Computed values

Calculations on Th5Sn4 (space group P63/mcm) with r²SCAN yield a lightness (L*) of 80, a CIE 1976 a* coordinate of -2, a b* of 2 and a C*ab of 3.

Calculations on Ra2SrRuO6 (space group Fm-3m) with r²SCAN yield a lightness (L*) of 54, a CIE 1976 a* coordinate of 0.00, a b* of -4 and a C*ab of 4.

Calculations on BaMgAu2 (space group R-3m) with r²SCAN yield a lightness (L*) of 78, a CIE 1976 a* coordinate of 1, a b* of 4 and a C*ab of 5.

Calculations on Mg2Ir2Zn (space group P4/mbm) with r²SCAN yield a lightness (L*) of 81, a CIE 1976 a* coordinate of -2, a b* of 8 and a C*ab of 9.

With r²SCAN, we obtain for MgPd5Te (space group P4/mmm) a lightness (L*) of 83, a CIE 1976 a* coordinate of 0.00, a b* of 3 and a C*ab of 3.

With r²SCAN, we obtain for Pd3Ag (space group I4/mmm) a lightness (L*) of 84, a CIE 1976 a* coordinate of 0.00, a b* of 5 and a C*ab of 5.

With r²SCAN, we obtain for LaAsS (space group I4/mmm) a lightness (L*) of 65, a CIE 1976 a* coordinate of 22, a b* of 10 and a C*ab of 24.

Calculations on Mg3Ni (space group Pnma) with r²SCAN yield a lightness (L*) of 88, a CIE 1976 a* coordinate of -2, a b* of -1 and a C*ab of 2.